Compound  Symmetry  Case  Theory  ¹³C isotropic hyperfine parameter a_iso [MHz]  Dipolar ¹³C hyperfine coupling constant T (A∥ = a_iso + 2T) [MHz]  Voronoi spin population of the atom [electrons]  PAW-sphere s spin population of the atom [electrons]  PAW-sphere p spin population of the atom [electrons]
3C-SiC  F-43m  interstitial N, 3C polytype, charge +2, spin 1/2, about C2v symmetry, nucleus: C with 1 N at 1.26 Å and 2 Si at 1.89 Å, 1.26 Å from the atom with the most spin  HSE06 hybrid DFT  -28.2  20.7  0.152  -0.001  0.082